{"formula": "M-phase (P21/c) ZrO2 (001) film with 6 layers of metal ions and vacuum on both sides", "case": "(2×1) slab cell, clean, 1 La-for-Zr and 1 F-for-O substitutions per 54 Å² surface unit cell, dopants at the slab centre", "xc": "r2SCAN+rVV10", "remark": "not checked against measurements", "shortest distance from La to F [Å]": 2.42, "mean change in the bond vectors far from the dopants [Å]": 0.07}